DFT results

The recoil ejection of O from the surface of fluorinated m-ZrO2 (001) with bridging F at 7.5 per nm² (kick along the outward normal to the O atom, which has 3 O-Zr bonds to the surface and lies 1.75 Å below the highest atom, 1.07 nm² cell at 0 K, one trajectory after a recoil of 12.27 eV) was studied in r2SCAN molecular dynamics, where its pull-back force on O at 4.48 fs equals 2.38 eV/Å, its pull-back force on O at 9.2 fs equals 3.66 eV/Å, its pull-back force on O at 13.49 fs equals 4.95 eV/Å, its pull-back force on O at 19.48 fs equals 2.97 eV/Å, its pull-back force on O at 26.56 fs equals 2.60 eV/Å and its pull-back force on O at 33.38 fs equals 2.29 eV/Å.
one In adatom at the triangular-microfaceted B step of the Zn(0001) surface was studied in r2SCAN+rVV10 (remark: this method missed its lab check on barriers), where its ledge diffusion barrier, hopping at the foot of the step equals 0.062 eV, its step-edge crossing barrier for a downward hop, referenced to the adatom at the upper edge equals 0.188 eV and its step-down diffusion barrier via atomic exchange, relative to the upper-edge site equals 0.231 eV.
The nitrogen-germanium pair (NO–GeAl) in corundum (alumina) (charge +1, spin 1/2, about C1 symmetry, nucleus: Al with 5 O at 1.86 to 1.98 Å and 1 N at 1.92 Å, 1.92 Å from the atom with the most spin) was studied in PBEsol on HSE06 geometries, where its ²⁷Al quadrupolar coupling constant equals -4.20 MHz and its atomic spin population (Voronoi partitioning) equals 0.000 electrons.
Within r²SCAN, an O atom (of a hydroxyl; neighbours Zn at 2.15 Å (which has 4 O), In at 2.22 Å (6 O), Zn at 2.33 Å (5 O); H at 0.968 Å; 0.97 Å from the defect) at interstitial H (charge -1; as a hydroxyl; nearest metals Zn at 2.5 Å, Zn at 2.8 Å, In at 2.8 Å, In at 2.8 Å and Zn at 2.8 Å) in amorphous 5:1:3 indium-gallium-zinc oxide (remark: not checked against measurements; a learned potential made the glass; it may ionize in a larger cell; metals trap two of the electrons, and in HSE06 such forms are almost never as stable as charge +1; includes a lasting rearrangement of the glass; without the cell's charged background, about 0.2 eV higher per unit of positive charge; with the core hole its sign may differ) is found to have a ΔE_B(O 1s, initial state) with respect to the pristine-film O average of 0.51 eV and an initial-state O 1s core-level shift (CLS) from the same atom's binding energy in the pristine structure of 1.09 eV.